DFT results

A neutral Zn interstitial in Ca2Pt4ZnSn3 (space group P-4m2) (30-atom cell, from the pure elements) was studied in r²SCAN+SOC (remark: doubtful: it includes the strain energy of another functional's geometry), where its defect formation enthalpy ΔH_f equals 1.06 eV.

A Sb-on-Te substitution (Sb_Te) (site 1 of 3) in ordered W0.5Mo0.5Se0.5Te1.5 (space group Pmm2) (1 in 12) was studied in vdW-DF2, where its substitution energy E_sub equals 1.07 eV.

AgBi2S3F (010) (space group P21/m) (7.9 Å film) was studied in r²SCAN+D4, where its valence band maximum below the vacuum level equals 5.35 eV.

A Ge-on-Al substitution (Ge_Al) in antiperovskite La3AlN (1 in 8) was studied in MACE-MPA-0 (machine-learned potential), where its substitution energy E_sub equals -0.76 eV.

Within DFT (r2SCAN), neutral antisite Pt on the Pd sublattice (Pt_Pd) in PtPdAgGa (space group P4mm) (32-atom cell, from the pure elements) is found to have a defect formation enthalpy ΔH_f of 0.04 eV.

Within DFT (LDA), ordered CdS0.4Se0.2Te0.4 (010) (space group Cm) (4.3 Å film) is found to have a valence band maximum below the vacuum level of 5.87 eV.

Within DFT (r2SCAN), a neutral Si vacancy defect (Vac_Si) (site 3 of 8) in Sn3Si8C3 (space group Cm) (42-atom cell, from the pure elements) is found to have a defect formation enthalpy ΔH_f of 0.50 eV.

Ti3Pt2NiGe3 (space group Imm2) was studied in DFT (PBEsol) (remark: doubtful), where its harmonic mean of the directional hole effective masses equals 0.816 m_0.